First-principles data

Q: What does DFT (PBE) give for intermetallic SrPtIn2 (Cmcm, #63)?
A: The mean atomic volume is 25 Å3/atom.

Task: estimate the DFT (r2SCAN) result for oxygen incorporated on the nitrogen sublattice (ON) in NbTaCN (P3m1, #156) (-0.5% equibiaxial strain parallel to (0001), O doping level 11.1%).
Answer: N(E) within ~0.4 eV of EF 0.369 states/eV per atom

Q: What does DFT (PBEsol) give for the (0 0 1) surface plane of clausthalite (lead selenide) (9.1 Å thick film)?
A: The E_surf is 0.3 J m-2.

Task: estimate the rev-vdW-DF2 result for neutral antisite tin on the palladium sublattice (SnPd) (next to 3 Ag, 3 Pd and 5 Sn) in intermetallic Pd2AgSn2 (P3m1, #156) (30-atom supercell, elemental reference states) (remark: doubtful: it includes the strain energy of another functional's geometry).
Answer: energy of formation 3.1 eV

Q: What does DFT (LDA) give for Bi substituting for Se in InGa3SeS3 (P3m1) (1 in 4) (remark: doubtful: the moment doesn't fit the electron count, so bands are partly filled on this k-mesh)?
A: The theoretical maximum gap around the Fermi energy is 0.214 eV and the theoretical E_gap (HOMO-LUMO) is 0.000 eV.

Q: What does DFT (LDA) give for ordered Sc0.6Al0.4N (Immm, #71)?
A: The heat of formation is -1.9 eV per atom.

Task: estimate the DFT (PBEsol) result for indium gallium aluminum oxide (InGaAl2O6) (Cm, #8).
Answer: mean atomic volume 11 Å3/atom

Q: What does DFT (PBE) give for the (1 0 0) surface plane of sodium scandium zinc nitride (NaScZn4N4) (P2/m, #10) (17.3 Å thick film)?
A: The theoretical bandgap energy is 1.1 eV.

Task: estimate the DFT (LDA) result for the (0 0 1) surface plane of intermetallic NiAl2 (Immm, #71) (16.0 Å thick film).
Answer: N(E) within ~0.2 eV of EF 0.454 states/eV per atom

Q: What does PET-MAD-S 1.6 (machine-learned potential) give for the (11-20) surface plane of ordered HgSe0.5Te0.5 (P3m1, #156) (11.2 Å thick film)?
A: The E_surf is 0.1 J m-2.

Q: What does rSCAN give for intermetallic Li3Cd3Ag6Sn4 (Cm, #8) (remark: doubtful: it includes the strain energy of another functional's geometry)?
A: The heat of formation is -0.1 eV per atom.

Q: What does DFT (PBEsol) give for the (0 1 0) surface plane of MnP-type palladium monogermanide (7.2 Å thick film)?
A: The N(E) within ~0.4 eV of EF is 0.437 states/eV per atom.

Task: estimate the DFT (r2SCAN) result for Al5P2As3 (I-4m2).
Answer: unit cell dimension a 3.956 Å, c-axis lattice parameter 27.96 Å, ρ_calc 3.201 g cm⁻³, mean NN distance 2.411 Å and shortest interatomic contact 2.390 Å

Task: estimate the DFT (r2SCAN) result for a two-dimensional crystal of aluminum monoselenide (C2/m, #12) (layer count 2).
Answer: electron affinity 3.4 eV

Q: What does DFT (LDA) give for the (0 0 1) surface plane of cobalt nickel silicide (CoNiSi4) (C2/m, #12) (19.2 Å thick film)?
A: The E_surf is 2.1 J m-2.

Q: What does EAM (force field) give for intermetallic W2Mo5 (R-3m, #166)?
A: The frequency of the lowest Γ-point optical mode (negative values denote imaginary frequencies) is 149.9 cm^-1.